{"compound": "amorphous InGaZnO4 (cooled at 270 K/ps)", "system": "Ga atom (bonded to 5 O at 1.86 to 2.18 Å), defect-free, quenched sample 5", "method": "LAK on r2SCAN geometries", "remark": "such values missed their lab check; a learned potential made the glass", "⁷¹Ga quadrupolar coupling constant C_Q [MHz]": 25.2}